Computed values

Formula	Symmetry	System	Method	Remark	Result
NbAlO₄	Cmc2₁	-	SevenNet-l3i5 (machine-learned potential)	-	heat of formation -2.55 eV per atom
In₃As₂Sb	I4̄m2	-	PET-OMat-S (machine-learned potential)	-	heat of formation -0.18 eV per atom
CuS	-	nanosheet	PBE+D2	doubtful: the average over energy may be far from the value at the Fermi level itself, and can even change the other way	DOS within ~0.4 eV of E_F 0.400 states/eV per atom
(112̄0) VNb₃C₂N₂ surface	P6̄m2	7.3-Å-thick slab	DFT-PBE	-	DOS within ~0.2 eV of E_F 0.480 states/eV per atom
VAlC₂	P6₃mc	-	DFT-PBEsol	-	directionally averaged hole effective mass (harmonic mean) 1.290 m_e; Voigt–Reuss–Hill shear modulus 61.39 GPa; Young's modulus (Voigt–Reuss–Hill average) 163.9 GPa; C11 294.0 GPa; C12 175.3 GPa
CuAl₂	P3̄m1	Sn substituting for Al (Sn_Al), sublattice concentration 1/18	optB88-vdW	-	DOS within ~0.4 eV of E_F 0.259 states/eV per atom
CuSe	Pmmn	-	PBE+D3	-	DOS within ~0.2 eV of E_F 0.476 states/eV per atom; avg. Fermi velocity v_F 5.213 10⁵ m/s
MoSiC2	P3m1	(11-20) surface, 9.3 Å film	DFT-r2SCAN	-	E_surf 2.03 J m-2